Q: What does PBE give for the Al₆As₅Sb(101̄0) surface in P31m, trigonal (6.1 Å film)?
A: The calculated direct gap E_g,dir is 1.078 eV.

Q: What does PBE give for the AuCuIn₈(010) surface in C222, orthorhombic (17.9 Å film)?
A: The near-Fermi-level density of states (DOS, window half-width ≈ 0.2 eV) is 0.414 states/eV per atom.

Task: estimate the r2SCAN result for a neutral mercury-on-zinc antisite (Hg_Zn) in HgTe₂Zn in P6₃mc, hexagonal (32-atom cell, from the pure elements).
Answer: formation energy 0.7 eV

Task: estimate the LDA result for the (110) surface of alpha-CsCl in Pm-3m (5.6 Å film).
Answer: EA 1.2 eV

Q: What does PBE+D3(BJ) give for SSeTi in P3m1, trigonal?
A: The near-Fermi-level density of states (DOS, window half-width ≈ 0.4 eV) is 0.271 states/eV per atom.

Task: estimate the MS2 result for a 2D slab of tungsten(IV) sulfide in P6₃/mmc, hexagonal (1 layer).
Answer: m_h* (harmonic average over directions) 0.420 m₀

Q: What does PBE give for a neutral Ti interstitial in TiSn3S8 in R-3m (24-atom cell, from the pure elements)?
A: The formation energy is -2.4 eV.

Task: estimate the PBE0@PBE result for the Al₃As₅In₂(100) surface in Imm2, orthorhombic (4.1 Å film).
Answer: IP 6.2 eV